Within r2SCAN+rVV10, tetragonal (P42/nmc) HfO2 with La on 12.5% of the cation sites and compensating vacancies on 3.12% of the O sites, with the dopants filling adjacent cation planes in turn, normal to the polar phase's b axis (stress-free, Hf28La4O62 cell) (remark: the tetragonal cell is distorted, and is tetragonal only on average) is found to have a mean Bader charge of La of 2.15 e, a mean Bader charge of Hf of 2.72 e and a mean Bader charge of O of -1.37 e.

Within r2SCAN+rVV10, antipolar orthorhombic Pbca ZrO₂ with a lanthanum cation fraction of 6.25% and a compensating oxygen-vacancy concentration of 1.56% of O sites (-1% biaxial strain relative to the polar phase's (001) plane, lowest-energy orientation for this phase, one Zr₃₀La₂O₆₃ SQS cell) is found to have a mean Bader charge of La of 2.13 e, a mean Bader charge of Zr of 2.68 e and a mean Bader charge of O of -1.34 e.

polar orthorhombic (Pca21) ZrO2 with La on 3.12% of the cation sites and H on 1.56% of the anion sites (stress-free, one quasi-random Zr31LaO63H cell) was studied in r2SCAN+rVV10, where its mean Bader charge of La equals 2.12 e, its mean Bader charge of Zr equals 2.69 e, its mean Bader charge of O equals -1.35 e and its mean Bader charge of H equals -0.62 e.

Within r2SCAN+rVV10, antipolar orthorhombic Pbca Hf₀.₅Zr₀.₅O₂ with a lanthanum cation fraction of 12.5% and a compensating oxygen-vacancy concentration of 3.12% of O sites (-2% biaxial strain relative to the polar phase's (001) plane, lowest-energy orientation for this phase, one Hf₁₄Zr₁₄La₄O₆₂ SQS cell) is found to have a mean Bader charge of La of 2.15 e, a mean Bader charge of Hf of 2.72 e, a mean Bader charge of Zr of 2.67 e and a mean Bader charge of O of -1.35 e.

polar orthorhombic (Pca21) ZrO2 with La on 6.25% of the cation sites and Ta on 6.25% of the cation sites (clamped to the polar phase's (001) plane at 0% biaxial strain, in its own lowest orientation, one quasi-random Zr28La2Ta2O64 cell) was studied in r2SCAN+rVV10, where its mean Bader charge of La equals 2.15 e, its mean Bader charge of Zr equals 2.69 e, its mean Bader charge of Ta equals 3.03 e and its mean Bader charge of O equals -1.34 e.